Calculated properties

1. rhombohedral Ge$_{3}$C (No. 166): r2SCAN energy of formation 0.54 eV/atom
2. orthorhombic calcium indium oxide CaIn$_{2}$O$_{4}$ (No. 63): r2SCAN+D3(BJ)-ATM energy of formation -2.29 eV/atom
3. tetragonal Al$_{4}$NPAs$_{2}$ (No. 82): r2SCAN energy of formation -0.76 eV/atom
4. tetragonal MgHg$_{4}$Se$_{2}$Te$_{3}$ (No. 119): WC energy of formation -0.38 eV/atom
5. tetragonal Y$_{2}$ZnGeN$_{4}$ (No. 82): LDA energy of formation -1.10 eV/atom
6. Cs3LaLu2S6 (Cm): GAM (remark: doubtful: it includes the strain energy of another functional's geometry) energy of formation -1.51 eV/atom
7. hexagonal niobium boride NbB$_{4}$ (No. 194): HSE06 energy of formation -0.24 eV/atom
8. cubic platinum aluminum gallium germanide Pt$_{4}$AlGa$_{3}$Ge$_{4}$ (No. 215): PET-OMat-S (machine-learned potential) energy of formation -0.52 eV/atom
9. tetragonal intermetallic MoPd$_{6}$Zn (No. 123): AM05 (remark: doubtful: it includes the strain energy of another functional's geometry) energy of formation -0.25 eV/atom
10. orthorhombic intermetallic Au$_{2}$In (No. 63): vdW-DF3-opt1 energy of formation -0.11 eV/atom
11. hexagonal Hf$_{2}$NS (No. 194): r2SCAN energy of formation -1.66 eV/atom
12. tetragonal intermetallic WMoGa (No. 107): PET-OMat-S (machine-learned potential) energy of formation 0.03 eV/atom
13. monoclinic Sc$_{4}$Te$_{3}$SeS$_{3}$ (No. 5): HSE06 (remark: doubtful: it includes the strain energy of another functional's geometry) energy of formation -1.65 eV/atom
14. Zr4RuAlN2 (P-6m2): PBEsol energy of formation -1.11 eV/atom
15. monoclinic InGaAlP$_{2}$As (No. 8): vdW-DF3-opt1 (remark: doubtful: it includes the strain energy of another functional's geometry) energy of formation -0.37 eV/atom
16. cubic Si$_{3}$As$_{4}$ (No. 227): PBEsol energy of formation 0.12 eV/atom
17. tetragonal intermetallic CaTiNbIr$_{2}$ (No. 119): r2SCAN-L energy of formation -0.66 eV/atom
18. monoclinic PbMg$_{2}$CdZn$_{2}$Se$_{6}$ (No. 8): PET-OMat-S (machine-learned potential) energy of formation -0.79 eV/atom
19. cubic intermetallic Ta$_{2}$WMo (No. 225): RPA@r2SCAN energy of formation -0.14 eV/atom
20. monoclinic Cs$_{5}$F$_{4}$Br (No. 12): PET-MAD-S 1.6 (machine-learned potential) energy of formation -2.69 eV/atom
21. Na2LiPO4 (I-42m): RPA@r2SCAN energy of formation -2.40 eV/atom
22. triclinic TaNbTiSnS$_{8}$ (No. 2): r2SCAN+rVV10 (remark: doubtful: it includes the strain energy of another functional's geometry) energy of formation -1.10 eV/atom
23. orthorhombic sodium copper arsenide Na$_{2}$CuAs (No. 63): r2SCAN energy of formation -0.47 eV/atom
24. trigonal CdBeSSe (No. 156): r2SCAN+rVV10 energy of formation -0.81 eV/atom
25. orthorhombic potassium lanthanum titanium oxide KLaTi$_{2}$O$_{6}$ (No. 44): MACE-MPA-0 (machine-learned potential) energy of formation -3.16 eV/atom
26. YTi5Al4 (P4/mmm): HSE06 energy of formation -0.24 eV/atom
27. monoclinic Si$_{3}$Se$_{4}$ (No. 12): AM05 (remark: doubtful: it includes the strain energy of another functional's geometry) energy of formation -0.16 eV/atom
28. Cu2TiBr6 (R-3): rVV10 energy of formation -1.01 eV/atom
29. Ba6SSe3Te2 (C2/m): HSE06 (remark: doubtful: it includes the strain energy of another functional's geometry) energy of formation -2.19 eV/atom
30. tetragonal intermetallic TiPtAuLi (No. 119): HSE06 energy of formation -0.63 eV/atom
31. HfNbSn2S4Se4 (P-1): r2SCAN+D3(BJ) energy of formation -0.89 eV/atom
32. monoclinic calcium cadmium zinc sulfide CaCdZnS$_{3}$ (No. 8): r2SCAN+D3(BJ)-ATM energy of formation -1.33 eV/atom